With PW91, we obtain for a freestanding sheet of Mo3Se2S4 (remark: doubtful: it includes the strain energy of another functional's geometry) a mixing energy relative to isostructural MoSe2 and MoS2 sheets of -2.406 meV atom⁻¹.
Calculations on a freestanding sheet of Mo3SeS5 with PBE (remark: doubtful: the cell and its end members may not have kept one structure) yield a mixing energy relative to isostructural MoSe2 and MoS2 sheets of 0.078 meV atom⁻¹.
With PET-MAD-S 1.6 (machine-learned potential), we obtain for a freestanding sheet of Mo3Se5S (remark: doubtful: the cell and its end members may not have kept one structure) a mixing energy relative to isostructural MoSe2 and MoS2 sheets of -1.065 meV atom⁻¹.